First-principles data

Crystal & Symmetry & Case & Theory & Remark & Result \\
\hline
CdSnSi2O6 & C2/c & +2.4% biaxial strain in the (001) plane, other dimensions held & r2SCAN & - & hole conductivity effective mass (directional harmonic mean) 1.539 m₀; strain-induced change in total energy 8.906 meV/atom; ⟨σ$_{∥}$⟩ (tension positive) 4.682 GPa \\
alpha-AlF$_{3}$ & No. 167 & P = 4 GPa & WC & doubtful & hole conductivity effective mass (directional harmonic mean) 8.328 m₀ \\
LaNbO4 & P-4m2 & - & LDA & - & hole conductivity effective mass (directional harmonic mean) 4.695 m₀ \\
AgLi$_{2}$CuS$_{2}$ & No. 187 & - & PBE & doubtful: the gap is so narrow that the bands may be inverted & hole conductivity effective mass (directional harmonic mean) 0.164 m₀ \\
CdZn$_{2}$Te$_{3}$ & No. 156 & uniaxial strain ∥ [1$\bar{1}$00]: -1% & LDA & - & hole conductivity effective mass (directional harmonic mean) 0.186 m₀; strain-induced change in total energy 0.468 meV/atom; uniaxial stress (tension positive) -0.509 GPa \\
Sc$_{2}$InN$_{3}$ & No. 164 & - & PBEsol & - & hole conductivity effective mass (directional harmonic mean) 0.396 m₀ \\
ordered In$_{0.25}$Ga$_{0.75}$P & No. 8 & (100) in-plane biaxial strain of +2.4% & GLLB-SC & - & hole conductivity effective mass (directional harmonic mean) 0.249 m₀ \\
ordered W$_{0.5}$Mo$_{0.5}$S$_{1.75}$Se$_{0.25}$ & No. 6 & - & r²SCAN+D3(BJ) & - & hole conductivity effective mass (directional harmonic mean) 0.729 m₀ \\